{"formula": "the reaction CH3OH* → CH3* + OH* on Rh(111) precovered with 1.9 (MeCp) per nm²", "case": "1.57 nm² cell", "xc": "r2SCAN+rVV10//rev-vdW-DF2", "remark": "the same calculation in rev-vdW-DF2 missed its lab check on clean surfaces' barriers; the slab's lower magnetic state isn't used", "activation energy from the adsorbed reactant [eV]": 1.97, "reverse barrier height, E_b,rev, from products at infinite separation on the surface [eV]": 2.37, "energy of the activated complex relative to the reactant in the gas phase [eV]": 1.38}